Simulation summary

| compound | symmetry | functional | ε1 at 633 nm | ε″(633 nm) |
|---|---|---|---|---|
| ScTiN2 | R-3m | r2SCAN | -0.24 | 2.6 |
| Ag₅In | Cmmm, orthorhombic | r2SCAN | -17 | 4.8 |
| Ni₂CuGa | P4/mmm, tetragonal | r2SCAN | -8.1 | 18 |
| InTi₄N₂S | P6̄m2, hexagonal | r2SCAN | -1.8 | 21 |
| LaNiRhSnSb | P4/nmm, tetragonal | r2SCAN | -2.0 | 18 |
| YRhPd₄ | Cmmm, orthorhombic | r2SCAN | -9.9 | 20 |
| YMo2Ge2C | P4/mmm | r2SCAN | 3.3 | 24 |
| Sr₂IrGa₆ | P3̄m1, trigonal | r2SCAN | -11 | 20 |
| Ca2Ni2P | C2/c | r2SCAN | 1.8 | 15 |
| YNi2As2 | P4/nmm | r2SCAN | 2.9 | 16 |
| HoRh | Pm3̄m, cubic | r2SCAN | -5.8 | 9.4 |
| PrIr₃B₂ | P6/mmm, hexagonal | r2SCAN | 5.7 | 27 |
| NbBS | P3̄m1, trigonal | r²SCAN+rVV10 | 14 | 9.3 |
| Ba₂IrPdGa₆ | R3̄m, rhombohedral | r2SCAN | 4.0 | 17 |
| Sr₂MgZn₄Ge₃ | P4̄m2, tetragonal | r2SCAN | 6.0 | 23 |
| Y₄Mg₃Cu₂ | C2/m, monoclinic | r2SCAN | -4.6 | 16 |
| Ca2RhSi | R3m | r²SCAN+rVV10 | -6.9 | 5.9 |
| Pd₄Ge₃Si | Pm, monoclinic | r2SCAN | 2.8 | 21 |
| Ba₂SrCaCu | P4/mmm, tetragonal | r2SCAN | -7.4 | 5.9 |
| Cr₅Ga | Cmmm, orthorhombic | r2SCAN | 8.7 | 20 |
| La₂MgSnC | P4/mmm, tetragonal | r2SCAN | 4.7 | 15 |
| Tl₂AgF₆ | P4₂/mnm, tetragonal | r2SCAN | 1.1 | 1.3 |
| SmAuBi₂ | P4/nmm, tetragonal | r²SCAN+rVV10 | -6.3 | 29 |
| BaIn₆Ge₂ | P4/mmm, tetragonal | r2SCAN | -21 | 26 |
| BaCuAl | P213 | r2SCAN | -5.9 | 20 |
| La₄MgSn₁₂ | Im3̄m, cubic | r2SCAN | -12 | 21 |
| TiCu₂Al₃ | Cmmm, orthorhombic | r2SCAN | 4.4 | 19 |
| Ca₂Pd₄GaSb₃ | P4̄m2, tetragonal | r2SCAN | -7.7 | 9.4 |
| BaPd₄Si₄ | I4/m, tetragonal | r2SCAN | 17 | 19 |
| Nb₅Ga₂Ge | I4/mcm, tetragonal | r2SCAN | 6.2 | 25 |
| LaNi₅Ge₂ | Immm, orthorhombic | r2SCAN | -5.7 | 17 |
| Sc₂Ni₃Ru | R3̄m, rhombohedral | r2SCAN | -10 | 27 |